Crystal & Space group & Method & Remark & Mixing energy relative to PtAuAg$_2$ and PtAuMg$_2$ in the R$\bar{3}$m structure [meV atom⁻¹] \\
\hline
Pt2Au2Mg3Ag & R-3m & DFT (PBEsol) & - & -39.79 \\
rhombohedral Pt$_4$Au$_4$MgAg$_7$ & R3m, no. 160 & WC & doubtful: it includes the strain energy of another functional's geometry & -28.86 \\